Task: estimate the HSE06 result for orthorhombic Sr$_{5}$Bi$_{2}$O$_{2}$ [Ima2, #46].
Answer: computed band gap 1.55 eV

Q: What does r2SCAN give for cubic Pd$_{8}$N [Fm$\bar{3}$m, #225]?
A: The computed band gap is 0.00 eV.

Q: What does HSE06 give for AuPSe [Pnma]?
A: The computed band gap is 0.00 eV.

Q: What does HSE06 give for cubic Zr$_{3}$SnO$_{8}$ [P$\bar{4}$3m, #215]?
A: The computed band gap is 5.78 eV.